Simulation summary

PBEsol on r2SCAN+rVV10 geometries predicts that a polar o-phase (Pca21) ZrO2 (001) film with 4 layers of metal ions and vacuum on both sides (P along c, adsorption of 1 OH⁻ on the P+ surface and 1 H⁺ on the P− surface per 27 Å²) (remark: not checked against measurements; rough, as the bare film leaves this phase) has an energy of reaction of the pristine film with H2O, per charge pair formed on its faces (negative if exothermic) of -0.892 eV. r2SCAN on r2SCAN+rVV10 geometries predicts that a free-standing (100) film of 8 cation layers cut from tetragonal (P42/nmc) HfO2 (indexed on a 3.6 × 3.6 × 5.2 Å cell, with 1 × (O added as a peroxide) on each face per 37 Å² cell) (remark: not checked against measurements; it may have no barrier to the lower form; rough, as the bare film leaves this phase; only metastable) has an energy of the peroxide-bearing film minus that of the bare film and the O2 consumed, per added O of 0.912 eV. LDA on r2SCAN+rVV10 geometries gives a polar o-phase (Pca21) Hf0.5Zr0.5O2 (101) film with 8 layers of metal ions and vacuum on both sides (c as the polar axis, Hf layers alternating with Zr layers, each surface carrying 1 adsorbed H2O per 37 Å²) (remark: the same calculation in r2SCAN+rVV10 missed its lab check; includes the effect of the field from its faces' net charge; it may have no barrier to the lower form; only metastable) an adsorption energy per H2O relative to the bare film (negative if favorable) of -2.516 eV.